Simulation summary

LAK on r2SCAN geometries predicts that an O atom (bonded to 2 In and 1 Zn; 4.00 Å from the defect) at an O vacancy holding two H (charge +2; as one H on metal and a hydroxyl; the missing O was bonded to 4 In; nearest metals In at 2.3 Å, In at 2.3 Å, In at 2.3 Å, In at 2.6 Å and Ga at 3.6 Å) in low-density a-InGaZnO₄ (ρ = 5.53 g/cm³) (remark: such values missed their lab check; a learned potential made the glass) has a ¹⁷O QCC (C_Q) of 4.80 MHz.

HSE06 predicts that As on Si's site next to F on O's site in alpha-quartz SiO2 (space group P3221) (charge -1, spin 1/2, about C1 symmetry, nucleus: O with 1 Si at 1.58 Å and 1 As at 2.04 Å, 2.04 Å from the atom with the most spin) (remark: this charge is never the stable one; the sign means little, as η is near 1) has a ¹⁷O quadrupolar coupling constant CQ of 2.88 MHz and a η of 0.95.